Calculated properties

r2SCAN run on Ag3Ga2 (C2/m) finished: avg. NN distance at the Ga site (13 neighbors) = 3.026 Å
SevenNet-0 (machine-learned potential) run on rhombohedral Al4C3 (R-3m) finished: G_H = 84.40 GPa, Young's modulus (Voigt–Reuss–Hill average) = 215.0 GPa, elastic tensor component C11 = 288.7 GPa, elastic tensor component C12 = 152.5 GPa, elastic tensor component C13 = 59.53 GPa, elastic tensor component C33 = 309.6 GPa
HISS run on In5Ga3As8 (C2/m) (remark: doubtful) finished: density of states N(E) averaged over approximately E_F ± 0.4 eV = 0.393 states/eV per atom
r2SCANh run on LiYPo2 (R-3m) finished: calculated bandgap energy = 1.60 eV
r2SCAN-L run on CrFeSe2F2 (Pm) finished: net magnetic moment μ = 0.99 Bohr magnetons per atom
optPBE-vdW run on ZnAl2SnN4 (I-42m) finished: harmonic average of the effective mass of holes over crystal directions = 0.433 m₀, G_H = 88.71 GPa, Young's modulus (Voigt–Reuss–Hill average) = 224.7 GPa, elastic tensor component C11 = 226.6 GPa, elastic tensor component C12 = 126.5 GPa
HSE12s run on Sc3Au2In (P4/mmm) finished: density of states N(E) averaged over approximately E_F ± 0.2 eV = 0.448 states/eV per atom
SG4 run on InAl2GaSb3As (Pm) finished: atomic volume = 28.5 Å^3/atom
LDA run on CuN2 (R-3m) finished: density of states N(E) averaged over approximately E_F ± 0.2 eV = 0.312 states/eV per atom, mean Fermi speed = 6.666 10⁵ m/s
r2SCAN run on Ti3Ru2Ir (I4/mmm), -1.2% biaxial strain in the (001) plane finished: cell parameter a = 4.299 Å, unit-cell parameter c = 18.69 Å, ρ_calc = 10.35 g cm⁻³, average nearest-neighbor distance = 2.645 Å, shortest center-to-vertex distance in the Ti coordination polyhedron = 2.635 Å, longest Ti bond length in the first coordination shell = 3.149 Å
MACE-MPA-0 (machine-learned potential) run on La2Co2PbGe3Si2 (Iba2) finished: formation energy = -0.48 eV/atom
r2SCAN run on MgAgZn2Se4 (C2) finished: density of states N(E) averaged over approximately E_F ± 0.4 eV = 0.572 states/eV per atom, energy per atom referenced to the I-42m atomic arrangement = -1.411 meV per atom
WC run on Sb6TeSe3 (Pm), +3.6% biaxial strain in the (100) plane finished: density of states N(E) averaged over approximately E_F ± 0.2 eV = 0.399 states/eV per atom
HSE06 run on In6N5As (P31m), -1.6% uniaxial strain along [11-20] finished: calculated bandgap energy = 0.30 eV
optB88-vdW+U+SOC run on LaFeO3 (P4/mbm) finished: net magnetic moment μ = 1.00 Bohr magnetons per atom [observed: LaFeO3 (orthorhombic perovskite, Pnma): saturation moment per atom = 0.0088 μB (single crystal, in a saturating field, weak ferromagnetic moment of canted antiferromagnet, bulk)]
MACE-MPA-0 (machine-learned potential) run on HfZr2GeO8 (Cmmm) finished: formation energy = -3.06 eV/atom
r2SCAN+D3(BJ) run on FeNb2S6 (Cm), +0.8% uniaxial strain along [010] finished: atomic volume = 18.2 Å^3/atom
r2SCAN run on MgCr2O4 (Fd-3m) (remark: not the ground state) finished: net magnetic moment μ = 0.86 Bohr magnetons per atom
r2SCAN run on FeTi2Si2 (C2/m), -2% biaxial strain in the (001) plane finished: cell parameter a = 9.136 Å, b lattice parameter = 3.694 Å, unit-cell parameter c = 8.960 Å, ρ_calc = 5.128 g cm⁻³, average nearest-neighbor distance = 2.352 Å, shortest center-to-vertex distance in the Fe coordination polyhedron = 2.165 Å
PBEsol run on La3LuIn4 (P4/mmm) finished: formation energy = -0.51 eV/atom
HSE03 run on CdHgZn3Se5 (Imm2), +3% biaxial strain in the (001) plane, other dimensions held finished: calculated min. direct gap = 1.124 eV
PBEsol+DMFT run on Mn4Se2STe (I-42m), on the lattice of Zn4Se2STe finished: maximum long-time d-shell magnetic moment in the paramagnetic phase = 4.727 μB, largest instantaneous d-shell magnetic moment = 4.755 μB
r2SCAN run on Rb4AuI2Cl (P-1) finished: conduction-band effective mass = 0.80 m₀
PBEsol run on Yb2O2Te (P-3m1), at 3 GPa (remark: 4f levels left out) finished: G_H = 72.38 GPa, Young's modulus (Voigt–Reuss–Hill average) = 183.1 GPa, elastic tensor component C11 = 212.3 GPa, elastic tensor component C12 = 91.68 GPa, elastic tensor component C13 = 80.74 GPa